Simulation summary

Task: estimate the rev-vdW-DF2 result for one Pt atom in Cu(111) (substitutional site, top surface layer).
Answer: height h of Pt above the top atoms of the bare surface 0.04 Å, off-center displacement of Pt 0.04 Å, closest platinum–copper contact distance 2.57 Å, Bader charge of the platinum atom -0.61 e and maximum host-atom displacement Δr_max 0.04 Å

Q: What does rev-vdW-DF2 give for Pt in place of one Mo atom 0.7 Å below the Mo(111) surface?
A: The height h of Pt above the top atoms of the bare surface is -0.90 Å, the off-center displacement of Pt is 0.18 Å, the closest platinum–molybdenum contact distance is 2.59 Å, the Bader charge of the platinum atom is -1.25 e and the maximum host-atom displacement Δr_max is 0.15 Å.

Q: What does rev-vdW-DF2 give for one platinum atom incorporated on the rhodium sublattice of RhAl at 0.2 Å below the Al/Rh-terminated (110) face?
A: The height h of Pt above the top atoms of the bare surface is -0.14 Å, the off-center displacement of Pt is 0.05 Å, the closest platinum–aluminum contact distance is 2.54 Å, the closest platinum–rhodium contact distance is 2.97 Å, the Bader charge of the platinum atom is -2.12 e and the maximum host-atom displacement Δr_max is 0.04 Å.

Q: What does rev-vdW-DF2 give for one Pt solute atom at a top-plane substitutional site of the Ir(211) stepped surface?
A: The height h of Pt above the top atoms of the bare surface is 0.07 Å, the off-center displacement of Pt is 0.07 Å, the closest platinum–iridium contact distance is 2.69 Å, the Bader charge of the platinum atom is -0.20 e and the maximum host-atom displacement Δr_max is 0.03 Å.